Calculated properties

- isolated slab with 5 metal-atom layers built from bulk ferroelectric Pca21 ZrO2 in the (111) orientation, polar axis c, with 4 H2O taken up on each face per 46 Å² cell: r²SCAN on r²SCAN+rVV10 geometries (remark: the same calculation in r2SCAN+rVV10 missed its lab check; includes the effect of the field from its faces' net charge) energy change from the bare film (per H2O taken up, negative if favorable) -1.121 eV